Simulation summary

Sn at the [1-100](11-23) STGB in hcp Ru (tilt axis [1-100], boundary plane (11-23)), one solute atom per 0.83 nm² by DFT (r2SCAN) (remark: not checked against measurements; the host has moments that may be an artifact) -> free surface segregation energy E_seg (bulk Ru substitutional reference, most stable site on either fracture surface, exothermic negative) -3.12 eV
Mn at the coincidence boundary between Ru (0001) and WC-prototype TaN (0001) terminated by N, one solute atom per 1.01 nm², matched at 16:13 surface cells, rotated by 13.9°, TaN strained by 2.2% and 2.2% by DFT (r2SCAN) (remark: not checked against measurements; an idealized interface, with no sites tried inside the TaN; the fracture surfaces are metastable) -> solute segregation energy to the free Ru fracture surface relative to a substitutional site in bulk Ru (negative if bound) -0.64 eV